First-principles data

α-cristobalite SiO2(101) with 4.9 single silanols per nm², band of the C-C stretch of CH bonded to two C and Hf (mixed with the bend of CH bonded to two C and Hf; the higher in wavenumber of 2 such; 4 modes per cell) at the reacting site before the step O-Hf(C5H5)2Cl* + H2O → O-Hf(C5H5)2(OH)* + HCl (earlier: HfCp2Cl2 binds at O-H and loses Cl as HCl), 1.6 nm² cell by r2SCAN+rVV10 (remark: not checked against measurements) => infrared intensity (per cell, field normal to the surface) 1.2 km/mol